DFT results

Formula & Symmetry & System & Method & Remark & Computed electronic band gap [eV] & lab value \\
\hline
ramsdellite TiO2 & Pnma & -1% biaxial strain in the (100) plane & HSE06 & - & 4.18 & unstrained TiO2 (phase not stated): band gap = 3.12 eV (300 K) \\
rhombohedral Sc2BiSbO6 & R3 & - & PBEsol & - & 2.80 & - \\
Y5N & R-3m & - & HSE06 & - & 0.00 & - \\
monoclinic Re4Se3Te5 & Cm & - & r2SCAN+rVV10 & - & 0.00 & - \\
orthorhombic AlB3N2P2 & Pmm2 & - & HSE06 & - & 0.00 & - \\
monoclinic La3Al15Hf5O37 & Cc & - & HISS & doubtful: the cells may differ in a second way, such as a distortion that only some of them made, so their differences needn't come from the stated change & 6.57 & - \\
triclinic Pb3SnS4 & P-1 & C2/m-ordered, unlike-pair fraction 42% & r2SCAN & - & 0.35 & - \\
tetragonal Mg2Hg3Te5 & I-4m2 & - & CAM-B3LYP & doubtful: the k-mesh, or the interpolation on it, may be too coarse & 4.05 & - \\
L12 FePd3 & Pm-3m & uniaxial strain ∥ [110]: -1.6% & PBEsol+DMFT & - & 0.00 & unstrained FePd3 (Pm-3m): band gap = 0 eV (a metal, no gap) \\
tetragonal Cu4CoAl5 & P4/mmm & - & PBEsol+DMFT & - & 0.00 & - \\
trigonal Ga3B3As4Sb2 & P3m1 & - & Hartree-Fock & - & 6.31 & - \\
orthorhombic YbI2 & Pnnm & shear strain of +5.4% between the [001] and [100] directions & HSE06 & doubtful: two programs disagree under PBEsol; 4f levels left out & 4.63 & - \\
orthorhombic Hg2Cd3Se4Te & Imm2 & -2% biaxial strain parallel to (100) & HSE12 & - & 0.80 & - \\
PtGeS & Pca21 & - & HSE06 & - & 1.36 & - \\
rhombohedral CaLa2CoO6 & R-3 & - & vdW-DF-cx & - & 0.00 & - \\
trigonal KTlZn2P2 & P-3m1 & in the RbTlZn2P2 lattice & r2SCAN & - & 0.64 & - \\
trigonal HfSn4Se10 & P-3m1 & - & HSE06 & - & 1.19 & - \\
rhombohedral GeTeF6 & R-3 & under an applied pressure of 10 GPa & HSE06 & - & 3.16 & - \\
rhombohedral La2GaTe & R-3m & - & LAK & - & 0.00 & - \\
Co4MgIn3 & P4/mmm & - & PBEsol & - & 0.00 & - \\
orthorhombic C6H2Br2N2O & P212121 & under an applied pressure of 2 GPa & HSE12s & - & 2.51 & - \\
trigonal HgZn5S5Se & P3m1 & uniaxial strain ∥ [0001]: -2.4% & HSE06 & - & 2.19 & - \\
chalcopyrite ZnSiAs2 & I-42d & -1.2% biaxial strain parallel to (110) & GW (G0W0 from HSE06) & - & 1.76 & unstrained ZnSiAs2 (chalcopyrite, I-42d): band gap = 1.7 eV (300 K, direct) \\
rhombohedral Mg2Ge2S3Se & R-3m & - & GW (G0W0 from HSE06) & - & 1.28 & - \\
orthorhombic LaTiO3 & - & uniaxial strain ∥ [001]: -1.6% & r2SCAN & - & 0.00 & unstrained LaTiO3 (orthorhombic perovskite, Pnma): band gap = 0.2 eV (Mott gap) \\
cubic SrNbO3 & - & +0.8% biaxial strain parallel to (111) & r2SCAN & - & 0.00 & - \\
rhombohedral ZnPbO3 & R32 & - & HSE06 & - & 1.32 & - \\
orthorhombic AuNa2AsS4 & Pmn21 & in the AgNa2AsS4 lattice & HSE03 & - & 1.77 & - \\
orthorhombic TaRuCoAl & Pmmm & - & HSE06 & - & 0.00 & - \\
orthorhombic NaO & Cmce & - & HSE06 & - & 4.38 & - \\
rhombohedral Y3InTe6 & R3m & in the Bi3InTe6 lattice & HSE06+D3(BJ) & - & 0.81 & - \\
monoclinic VPd6Au2 & C2/m & shear strain of +1.5% between the [001] and [010] directions & HSE06 & - & 0.00 & - \\